DFT results

intermediate 1 for oxidative attack of Br2 on the Zn-S bond of Zn(OH)(H2O)2-SH (ZnS model cluster) in aqueous solution, 3 further explicit waters, etchant at 1 mol/L, multistep oxidation; at this point: with the bond whole and no new group other than water on the metal by B3LYP-D4/C-PCM → Zn–S(leaving group) distance 2.376 Å